DFT results

Crystal  Case  Theory  Remark  TS energy shift, covered minus clean surface, gas-referenced [eV]
SiH3CH3(ads) → CH3(ads) + SiH3(ads) on TaSi2(10-12) (Si termination, Si precoverage 11.8 nm⁻²)  lateral cell area: 1.53 nm²  RPBE//rev-vdW-DF2  the clean surface's value is doubtful  0.65
adsorbed SiH2Cl2 → adsorbed SiHCl2 + adsorbed H on Ni/Si-terminated NiSi(111) bearing 1.3 iPr-amd ligands per nm²  1.54 nm² cell, iPr-amd: N,N'-diisopropylacetamidinate  RPBE//rev-vdW-DF2  the saddle is mainly another motion than the bond's breaking; the clean surface's cell may differ in width  0.35